Computed values

crystal	symmetry	method	calculated band gap [eV]
ZnInAlS4	I-4	DD-RSH-CAM	3.9
cubic SnCa$_6$Se$_2$S$_6$	Fm$\bar{3}$m, no. 225	mBEEF	1.7
trigonal TiSiC$_2$	P3m1, no. 156	DD-r²SCANH	1.6
hexagonal AgHf$_4$C$_2$S	P$\bar{6}$m2, no. 187	DFT (PBEsol)	0.0